Computed values

We ran r²SCAN + SOC on FrKH$_{2}$ [No. 166] and found that its electronic band gap at the r2SCAN+SOC level is 2.52 eV.